First-principles data

According to DFT-HSE06, Ga2GeSe (space group No. 115) has a V/N of 24.1 Å^3/atom.
According to DFT-HSE06, Mg2AlTaO6 (space group R3) has a V/N of 10.0 Å^3/atom.